Relaxed structures from a DFT study of Al on Si's site at the C core of the 90° Shockley partial in SiC (F-43m)

They can include metastable forms and reference structures, such as a clean host or a free molecule. Learned potentials proposed many of the starting structures, and made any amorphous part.

The defect in the dipole's cell (AlC288Si287, charge -1), relaxed in r2SCAN:
576
Lattice="15.0888 -15.1411 0.0158 16.9147 15.1411 -0.0209 0 0 12.3218" pbc="T T T"
Si 17.459 -12.286 0.011
C 12.056 -10.414 0.011
Si 13.832 -9.781 0.01
C 8.438 -7.863 0.008
C 13.825 -7.881 0.007
Si 15.607 -7.255 0.006
C 15.645 -5.363 0.005
C 20.927 -5.382 0.006
Si 22.701 -4.785 0.022
Si 6.602 -4.692 0.011
Si 17.431 -4.735 0.003
C 22.752 -2.903 0.024
C 27.846 -2.919 0.007
C 6.525 -2.8 0.005
C 17.536 -2.845 0.001
Si 2.875 -2.195 0.011
Si 14.032 -2.196 0.002
C 2.617 -0.309 0.032
C 14.291 -0.313 0.003
Si 0.81 0.322 0.004
Si 6.05 0.362 0.017
C 16.274 2.211 -0.002
Si 18.077 2.842 -0.006
Si 12.823 2.899 0
C 18.152 4.733 0
C 23.55 4.68 0.03
C 12.867 4.764 0.005
Si 25.361 5.341 0.017
Si 14.63 5.378 0.003
Si 19.952 5.353 0.005
C 9.34 7.241 -0.003
C 14.637 7.254 0.006
C 19.967 7.253 0.002
Si 11.105 7.853 0.02
Si 16.402 7.888 0
Si 21.759 7.886 0.007
C 11.082 9.713 0.047
C 16.365 9.773 -0.004
C 21.732 9.791 -0.004
Si 12.828 10.357 0.006
Si 18.129 10.409 -0.007
C 18.032 12.297 -0.015
Si 14.472 12.908 -0.019
Si 10.913 0.502 0.138
Si 23.536 2.743 0.079
Si 24.524 -2.321 0.172
C 25.054 -0.502 0.606
Si 8.813 0.506 1.166
C 26.596 -0.489 1.311
C 9.41 -2.728 1.449
C 13.057 -12.938 1.545
Si 14.811 -12.298 1.55
C 14.74 -10.407 1.548
C 20.032 -10.367 1.53
Si 16.504 -9.773 1.547
C 11.14 -7.87 1.547
C 16.492 -7.885 1.545
C 21.776 -7.882 1.538
Si 18.26 -7.252 1.544
Si 12.93 -7.249 1.548
C 18.291 -5.37 1.543
C 7.549 -5.29 1.547
C 12.97 -5.346 1.547
Si 20.065 -4.755 1.545
Si 9.368 -4.658 1.508
Si 14.772 -4.727 1.546
C 20.145 -2.873 1.54
C 14.878 -2.834 1.548
Si 16.695 -2.204 1.539
Si 11.337 -2.15 1.526
C 22.155 -0.394 1.49
C 16.931 -0.318 1.526
Si 18.757 0.31 1.499
Si 30.171 0.313 1.51
C 3.263 2.229 1.533
C 13.645 2.22 1.541
C 18.952 2.198 1.528
C 8.449 2.32 1.466
Al 26.254 2.713 1.542
Si 15.423 2.85 1.54
Si 20.79 2.801 1.535
Si 4.983 2.904 1.516
Si 10.2 2.947 1.524
C 15.495 4.737 1.542
C 20.845 4.708 1.543
C 10.22 4.796 1.538
C 26.246 4.754 1.539
Si 6.697 5.402 1.507
Si 11.989 5.381 1.544
Si 17.276 5.367 1.541
C 17.291 7.258 1.541
C 22.668 7.254 1.549
Si 13.749 7.874 1.547
Si 19.073 7.89 1.54
C 13.715 9.748 1.548
C 19.042 9.787 1.536
Si 15.464 10.395 1.536
Si 20.823 10.431 1.535
C 15.373 12.277 1.523
Si 17.109 12.931 1.523
C 16.89 14.82 1.518
Si 11.117 -9.796 1.552
Si 23.547 -7.293 1.55
Si 7.548 -7.227 1.559
C 23.543 -5.446 1.559
Si 25.293 -4.835 1.626
C 3.826 -2.813 1.555
Si 21.919 -2.274 1.554
Si 26.966 -2.32 1.554
Si 5.61 -2.143 1.568
C 5.337 -0.256 1.613
C 11.755 -0.297 1.589
Si 3.481 0.344 1.563
Si 13.498 0.329 1.559
Si 22.66 5.324 1.568
C 11.989 7.243 1.556
C 25.264 -2.995 1.716
C 24.285 2.069 1.659
Si 23.9 0.236 1.861
C 9.091 -0.274 2.893
Si 8.6 -2.102 3.022
C 29.286 -0.342 3.013
Si 21.334 0.268 3.021
Si 27.41 0.283 2.976
Si 7.578 2.948 3.014
C 7.58 4.802 3.042
C 15.72 -12.927 3.089
Si 17.465 -12.287 3.092
C 12.053 -10.42 3.087
C 17.397 -10.402 3.087
Si 13.829 -9.785 3.086
Si 19.149 -9.761 3.081
C 8.438 -7.866 3.105
C 13.825 -7.885 3.086
C 19.132 -7.888 3.083
Si 15.606 -7.257 3.085
Si 20.895 -7.274 3.08
Si 10.236 -7.228 3.082
C 15.646 -5.365 3.084
C 20.903 -5.418 3.085
C 10.257 -5.296 3.072
Si 22.67 -4.846 3.092
Si 12.081 -4.702 3.086
Si 17.43 -4.736 3.083
Si 6.653 -4.635 3.094
C 22.674 -3.022 3.089
C 27.85 -2.905 3.101
C 12.164 -2.802 3.096
C 17.532 -2.848 3.081
C 6.646 -2.666 3.092
Si 2.867 -2.198 3.089
Si 14.023 -2.19 3.09
Si 19.323 -2.224 3.077
C 2.625 -0.307 3.087
C 14.293 -0.307 3.112
C 19.538 -0.338 3.058
Si 0.822 0.323 3.07
Si 10.863 0.348 3.091
Si 16.102 0.323 3.086
C 27.294 2.141 3.13
C 11.014 2.238 3.06
C 16.281 2.211 3.078
C 21.63 2.155 3.108
C 5.824 2.352 3.068
Si 18.083 2.84 3.074
Si 29.027 2.811 3.068
Si 12.789 2.855 3.076
C 12.846 4.735 3.083
C 18.158 4.734 3.079
C 23.546 4.68 3.128
Si 25.362 5.337 3.073
Si 9.343 5.4 3.073
Si 14.619 5.363 3.082
Si 19.959 5.356 3.082
C 14.63 7.244 3.085
C 9.339 7.252 3.082
C 19.977 7.264 3.08
Si 11.108 7.848 3.102
Si 16.398 7.882 3.081
Si 21.775 7.903 3.085
C 11.092 9.698 3.129
C 16.361 9.769 3.077
C 21.763 9.83 3.076
Si 12.828 10.361 3.094
Si 18.125 10.406 3.074
C 18.027 12.295 3.064
Si 14.466 12.918 3.056
Si 6.014 0.501 3.215
Si 23.515 2.746 3.179
Si 24.355 -2.345 3.268
C 23.84 -0.52 3.73
Si 8.106 0.512 4.251
C 22.299 -0.505 4.406
C 26.732 -0.392 4.55
C 8.438 2.322 4.549
C 13.058 -12.937 4.628
Si 14.814 -12.301 4.63
C 14.738 -10.408 4.628
C 20.031 -10.364 4.63
Si 11.149 -9.785 4.625
Si 16.503 -9.775 4.627
C 11.141 -7.871 4.623
C 16.49 -7.887 4.626
C 21.778 -7.881 4.621
Si 12.934 -7.25 4.624
Si 18.258 -7.255 4.623
Si 23.547 -7.283 4.638
Si 7.544 -7.227 4.638
C 12.972 -5.351 4.622
C 18.287 -5.376 4.624
C 23.544 -5.431 4.645
C 7.548 -5.293 4.636
Si 20.06 -4.767 4.623
Si 9.364 -4.661 4.623
Si 14.774 -4.73 4.624
C 20.134 -2.894 4.621
C 3.808 -2.831 4.623
C 14.884 -2.84 4.624
C 9.402 -2.731 4.62
Si 21.906 -2.329 4.611
Si 26.959 -2.273 4.631
Si 16.696 -2.205 4.621
Si 5.575 -2.144 4.628
C 16.934 -0.319 4.622
Si 3.419 0.335 4.646
Si 13.434 0.34 4.648
Si 18.738 0.314 4.604
Si 30.156 0.312 4.57
C 3.257 2.229 4.622
C 13.634 2.222 4.621
C 18.937 2.204 4.622
Si 15.421 2.847 4.618
Si 20.765 2.818 4.625
Si 26.357 2.797 4.627
Si 4.979 2.909 4.62
Si 10.194 2.902 4.598
C 15.492 4.734 4.621
C 20.837 4.72 4.629
C 26.28 4.711 4.62
C 10.216 4.768 4.609
Si 22.652 5.337 4.646
Si 6.699 5.4 4.593
Si 11.984 5.371 4.626
Si 17.275 5.364 4.619
C 11.987 7.235 4.638
C 17.29 7.255 4.62
C 22.664 7.26 4.631
Si 13.748 7.868 4.627
Si 19.072 7.885 4.62
C 13.717 9.74 4.627
C 19.038 9.78 4.614
Si 15.463 10.396 4.616
Si 20.817 10.421 4.614
C 15.372 12.284 4.602
Si 17.111 12.932 4.602
C 16.893 14.823 4.585
Si 25.301 -4.827 4.683
C 25.277 -2.979 4.739
Si 11.294 -2.152 4.651
C 5.164 -0.282 4.682
C 11.573 -0.267 4.695
C 24.558 2.139 4.739
Si 24.987 0.259 4.947
C 7.826 -0.282 5.961
Si 21.513 0.259 6.048
Si 8.32 -2.136 6.093
C 19.63 -0.339 6.103
C 29.362 -0.34 6.125
Si 27.564 0.265 6.08
C 21.686 2.157 6.139
C 5.876 2.257 6.144
Si 7.588 2.935 6.101
C 7.579 4.79 6.128
Si 9.344 5.388 6.148
C 18.032 12.297 6.146
Si 14.47 12.909 6.142
C 15.718 -12.927 6.172
Si 17.462 -12.285 6.173
C 12.056 -10.415 6.17
C 17.397 -10.397 6.168
Si 13.836 -9.781 6.169
Si 19.148 -9.743 6.163
C 8.443 -7.879 6.178
C 13.824 -7.883 6.167
C 19.138 -7.869 6.164
Si 15.607 -7.255 6.166
Si 20.906 -7.254 6.162
Si 10.241 -7.242 6.163
C 15.644 -5.363 6.166
C 20.927 -5.382 6.167
C 10.272 -5.326 6.151
Si 22.701 -4.786 6.183
Si 6.601 -4.692 6.173
Si 12.089 -4.715 6.162
Si 17.431 -4.734 6.164
C 22.753 -2.903 6.185
C 27.846 -2.92 6.168
C 6.525 -2.8 6.168
C 12.194 -2.822 6.161
C 17.537 -2.845 6.162
Si 2.875 -2.196 6.172
Si 14.032 -2.197 6.163
Si 19.336 -2.221 6.153
C 2.618 -0.309 6.193
C 14.291 -0.313 6.165
Si 0.812 0.322 6.165
Si 16.09 0.323 6.153
Si 6.051 0.362 6.177
C 16.272 2.211 6.16
C 27.268 2.157 6.175
C 11.07 2.347 6.153
Si 18.075 2.842 6.158
Si 23.549 2.753 6.222
Si 29.046 2.825 6.152
Si 12.822 2.899 6.161
C 18.152 4.733 6.162
C 23.55 4.682 6.189
C 12.867 4.764 6.166
Si 25.356 5.328 6.16
Si 14.63 5.378 6.163
Si 19.952 5.354 6.166
C 9.34 7.241 6.158
C 14.637 7.254 6.166
C 19.967 7.253 6.164
Si 11.105 7.852 6.18
Si 16.402 7.888 6.161
Si 21.758 7.886 6.167
C 11.082 9.713 6.208
C 16.365 9.773 6.157
C 21.732 9.79 6.158
Si 12.829 10.355 6.166
Si 18.129 10.409 6.154
Si 24.524 -2.323 6.33
Si 10.912 0.502 6.299
C 25.056 -0.503 6.766
Si 8.812 0.506 7.327
C 26.591 -0.497 7.475
C 9.409 -2.73 7.61
C 8.449 2.32 7.626
C 13.058 -12.936 7.706
Si 14.817 -12.297 7.71
C 14.741 -10.406 7.709
C 20.033 -10.367 7.691
Si 11.132 -9.807 7.712
Si 16.506 -9.772 7.708
C 11.131 -7.886 7.708
C 16.492 -7.885 7.706
C 21.777 -7.882 7.699
Si 12.929 -7.255 7.709
Si 18.261 -7.251 7.705
Si 23.547 -7.293 7.711
Si 7.547 -7.232 7.72
C 12.966 -5.351 7.708
C 18.292 -5.369 7.704
C 23.543 -5.447 7.72
C 7.55 -5.295 7.708
Si 20.067 -4.753 7.706
Si 9.367 -4.661 7.669
Si 14.771 -4.73 7.707
C 20.149 -2.87 7.701
C 3.826 -2.813 7.716
C 14.877 -2.836 7.709
Si 21.925 -2.272 7.715
Si 26.966 -2.329 7.715
Si 11.336 -2.151 7.687
Si 16.695 -2.204 7.7
Si 5.61 -2.142 7.729
C 22.17 -0.383 7.65
C 16.933 -0.318 7.688
Si 3.482 0.344 7.724
Si 13.498 0.329 7.72
Si 18.76 0.311 7.66
Si 30.173 0.312 7.671
C 3.267 2.229 7.694
C 13.644 2.22 7.702
C 18.957 2.199 7.69
Si 26.275 2.725 7.711
Si 20.797 2.803 7.695
Si 4.985 2.904 7.677
Si 10.199 2.948 7.685
Si 15.422 2.85 7.702
C 15.494 4.737 7.703
C 20.846 4.709 7.704
C 26.244 4.667 7.7
C 10.22 4.796 7.699
Si 22.659 5.326 7.729
Si 6.697 5.402 7.668
Si 11.989 5.381 7.705
Si 17.275 5.368 7.702
C 11.989 7.243 7.717
C 17.291 7.259 7.702
C 22.668 7.252 7.71
Si 13.749 7.873 7.708
Si 19.073 7.89 7.702
C 13.715 9.747 7.709
C 19.042 9.787 7.697
Si 15.464 10.396 7.697
Si 20.822 10.431 7.696
C 15.372 12.279 7.684
Si 17.109 12.93 7.684
C 16.889 14.82 7.679
Si 25.293 -4.838 7.786
C 5.338 -0.255 7.774
C 11.754 -0.298 7.75
C 24.384 2.106 7.818
C 25.263 -2.997 7.876
Si 23.922 0.232 8.03
C 9.09 -0.275 9.054
Si 27.399 0.265 9.123
C 15.725 -12.927 9.246
C 12.053 -10.423 9.25
C 17.398 -10.402 9.248
Si 13.834 -9.785 9.249
Si 19.15 -9.76 9.242
C 13.824 -7.887 9.247
C 19.133 -7.888 9.243
Si 15.607 -7.257 9.246
Si 20.896 -7.274 9.241
Si 10.237 -7.233 9.246
C 15.646 -5.366 9.245
C 20.904 -5.417 9.246
C 10.257 -5.3 9.232
Si 12.08 -4.704 9.248
Si 17.431 -4.735 9.244
C 17.534 -2.848 9.241
Si 2.868 -2.198 9.249
Si 19.325 -2.223 9.238
Si 8.6 -2.102 9.182
C 2.626 -0.307 9.247
C 19.544 -0.336 9.217
C 29.28 -0.338 9.171
Si 0.824 0.323 9.231
Si 16.101 0.324 9.246
Si 21.341 0.269 9.18
C 11.013 2.238 9.221
C 16.281 2.212 9.238
C 27.245 2.162 9.213
C 5.824 2.352 9.229
Si 18.083 2.84 9.233
Si 29.036 2.814 9.221
Si 7.579 2.948 9.175
Si 12.788 2.855 9.237
C 12.846 4.735 9.244
C 18.158 4.735 9.239
C 7.58 4.802 9.203
Si 9.343 5.4 9.234
Si 14.619 5.363 9.243
Si 19.959 5.357 9.244
C 14.629 7.244 9.246
C 9.339 7.252 9.243
C 19.977 7.264 9.241
Si 16.397 7.882 9.242
Si 21.774 7.903 9.247
C 16.361 9.769 9.237
C 21.763 9.83 9.236
Si 18.125 10.406 9.235
C 18.027 12.295 9.225
Si 14.465 12.917 9.217
Si 17.469 -12.287 9.252
C 8.442 -7.882 9.257
Si 22.67 -4.845 9.253
Si 6.653 -4.635 9.253
C 22.676 -3.021 9.251
C 27.85 -2.907 9.262
C 12.163 -2.804 9.257
C 6.646 -2.666 9.252
Si 14.022 -2.191 9.251
C 14.293 -0.307 9.272
Si 10.862 0.348 9.252
C 21.656 2.156 9.258
C 23.547 4.681 9.291
Si 25.357 5.324 9.252
Si 11.108 7.848 9.263
C 11.092 9.698 9.29
Si 12.828 10.358 9.255
Si 24.358 -2.347 9.43
Si 6.014 0.502 9.376
Si 23.54 2.755 9.353
C 23.843 -0.515 9.895
Si 8.106 0.512 10.412
C 22.302 -0.504 10.567
C 26.731 -0.393 10.701
Si 30.157 0.311 10.731
C 8.438 2.322 10.71
C 16.894 14.822 10.743
C 13.062 -12.938 10.774
Si 14.816 -12.301 10.784
C 14.738 -10.409 10.789
C 20.031 -10.364 10.791
Si 11.149 -9.785 10.795
Si 16.503 -9.775 10.788
C 11.141 -7.871 10.784
C 16.49 -7.887 10.787
C 21.778 -7.881 10.782
Si 18.258 -7.255 10.784
Si 23.547 -7.283 10.799
Si 7.544 -7.227 10.797
Si 12.934 -7.25 10.787
C 12.972 -5.351 10.783
C 18.287 -5.376 10.785
C 23.544 -5.431 10.806
C 7.548 -5.293 10.791
Si 20.061 -4.767 10.784
Si 25.301 -4.827 10.845
Si 9.364 -4.661 10.784
Si 14.774 -4.73 10.785
C 20.134 -2.894 10.782
C 3.808 -2.831 10.784
C 14.884 -2.84 10.785
C 9.402 -2.731 10.78
Si 21.907 -2.329 10.773
Si 26.958 -2.273 10.792
Si 11.294 -2.153 10.812
Si 16.696 -2.205 10.782
Si 5.575 -2.144 10.789
C 5.164 -0.282 10.842
C 16.935 -0.319 10.781
Si 3.419 0.335 10.807
Si 13.434 0.34 10.808
Si 18.738 0.315 10.763
C 3.257 2.229 10.783
C 13.634 2.222 10.781
C 18.94 2.204 10.776
Si 15.421 2.847 10.778
Si 20.769 2.817 10.781
Si 26.36 2.797 10.803
Si 4.979 2.909 10.781
Si 10.193 2.902 10.759
C 15.492 4.734 10.782
C 20.839 4.72 10.788
C 26.282 4.711 10.785
C 10.216 4.768 10.77
Si 22.653 5.336 10.815
Si 6.699 5.401 10.754
Si 11.984 5.371 10.787
Si 17.275 5.364 10.78
C 11.987 7.235 10.799
C 17.29 7.255 10.781
C 22.665 7.26 10.791
Si 13.748 7.868 10.788
Si 19.072 7.885 10.781
C 13.717 9.74 10.789
C 19.038 9.779 10.774
Si 15.463 10.396 10.776
Si 20.817 10.421 10.775
C 15.372 12.283 10.762
Si 17.111 12.931 10.762
C 25.277 -2.979 10.902
C 11.573 -0.267 10.855
C 24.561 2.141 10.906
Si 24.991 0.26 11.118
C 7.826 -0.282 12.122
Si 21.507 0.26 12.212
Si 27.574 0.273 12.228
C 15.714 -12.927 12.331
C 17.396 -10.398 12.329
Si 19.147 -9.743 12.324
C 19.137 -7.87 12.324
Si 20.906 -7.254 12.323
Si 10.241 -7.237 12.327
C 10.272 -5.321 12.311
Si 12.09 -4.713 12.323
C 12.194 -2.82 12.322
Si 19.334 -2.222 12.314
Si 8.32 -2.136 12.254
C 19.625 -0.34 12.263
C 29.367 -0.347 12.284
Si 16.09 0.323 12.313
C 27.324 2.131 12.255
C 21.671 2.156 12.292
C 5.875 2.257 12.305
C 11.07 2.347 12.314
Si 29.044 2.82 12.303
Si 7.588 2.935 12.263
C 7.579 4.79 12.289
Si 9.344 5.388 12.309
